Computed values

Crystal & Symmetry & Case & experimental value & Functional & Theoretical band-gap energy [eV] \\
\hline
trigonal ZrVSe$_3$Te & P3m1 & - & - & HSE06 & 0.00 \\
anatase (TiO$_2$) & - & +1.5% shear strain between [001] and [100] & unstrained TiO2 (anatase, I41/amd): band gap 3.2 eV (bulk) & HSE06 & 3.61 \\
monoclinic Y$_2$Ge$_2$O$_7$ & C2/m & -1% biaxial strain in the (001) plane & - & DD-RSH-CAM & 8.01 \\
YBi3O4Se2 & Amm2 & +1% biaxial strain in the (001) plane & - & r2SCAN & 1.72 \\
tetragonal GeSiO$_4$ & I$\bar{4}$ & - & - & HSE12 & 7.35 \\
rhombohedral Ba$_2$FeCd & R3m & - & - & HSE06 & 0.00 \\
tetragonal YLuV$_2$Se$_8$ & I$\bar{4}$ & +0.75% biaxial strain in the (001) plane & - & HSE12 & 1.16 \\
cubic IrRhZnGa & F$\bar{4}$3m & -1.5% biaxial strain in the (110) plane & - & PBEsol & 0.00 \\
MgCd3Se4 & R3m & - & - & PBEsol & 0.81 \\
AgCuSn & Cc & on the lattice of AgCuAl & - & SG4 & 0.00 \\
tetragonal Ta$_2$Ag & P4/nmm & - & - & r2SCAN & 0.00 \\
tetragonal Pt$_3$Pd & I4/mmm & - & - & BLYP & 0.00 \\
tetragonal Na$_2$BaP$_2$ & I4/mmm & - & - & PBE0 & 1.35 \\
monoclinic Zr$_2$CoSi$_2$ & C2/m & +0.8% uniaxial strain along [010] & - & r2SCAN+rVV10 & 0.00 \\
tetragonal Hf$_3$TiPd$_2$ & P4mm & -0.8% biaxial strain in the (001) plane & - & TM & 0.00 \\
monoclinic PbZn$_3$Se$_2$Te$_2$ & Cm & on the lattice of CdZn3Se2Te2 & - & DD-r2SCANH & 1.65 \\
monoclinic PbNb$_2$O$_6$ & C2/m & - & - & HSE06 & 3.84 \\
V2S5 & P21/m & - & - & HSE06+D3(BJ) & 0.32 \\
tetragonal Ti$_2$PtAu & P4/mmm & on the lattice of Ti2PtPd & - & HISS & 0.00 \\
monoclinic BaBi$_2$O$_4$ & C2/m & - & - & TASK & 3.13 \\
ZrTa2GaC2 & P63mc & - & - & LDA & 0.00 \\
trigonal Al$_3$AsSb$_2$ & P3m1 & - & - & WC & 0.37 \\
rhombohedral CsAg$_2$RhF$_6$ & R$\bar{3}$ & +0.8% uniaxial strain along [11-20] & - & rev-vdW-DF2 & 1.48 \\
CsKIn2Cl6 & R3 & - & - & WC & 1.68 \\